compound, case, method, remark, isotropic ⁶⁹Ga hyperfine coupling [MHz], principal ⁶⁹Ga hyperfine value (smallest in size) [MHz], principal ⁶⁹Ga hyperfine value (middle in size) [MHz], principal ⁶⁹Ga hyperfine value (largest in size) [MHz]
low-density amorphous InGaZnO4 (5.24 g/cm³), "Ga atom (neighbours O at 1.81, 1.91 and 1.92 Å; nearest metal Zn at 2.75 Å; 1.82 Å from the defect) with the most spin in its sphere at an O vacancy (charge +1; the missing O was bonded to 2 Ga and 1 Zn; nearest metals Ga at 1.8 Å, Ga at 1.8 Å, Zn at 2.1 Å, Zn at 2.9 Å and Zn at 3.6 Å)", HSE06 on r²SCAN geometries, not checked against measurements; a learned potential made the glass; the structure isn't a minimum in HSE06; this method's Ga and In couplings were 30 to 70% too small in two measured radicals; the isotropic part lacks core polarization; this form is never the stable one in HSE06, 2597, 2516, 2517, 2759
a-GaZnO (Ga:Zn = 5:1), "Ga atom (neighbours O at 1.89, 1.89, 1.91 and 1.93 Å; nearest metal Ga at 3.03 Å; 4.75 Å from the defect) at an O vacancy (charge +1; the missing O was bonded to 2 Ga and 1 Zn; nearest metals Ga at 1.7 Å, Ga at 2.5 Å, Zn at 2.8 Å, Ga at 3.4 Å and Ga at 3.6 Å)", r2SCAN, not checked against measurements; a learned potential made the glass; it may ionize in a larger cell; this method's Ga and In couplings were 30 to 70% too small in two measured radicals; the isotropic part lacks core polarization; this form is never the stable one in HSE06, 710, 685, 688, 757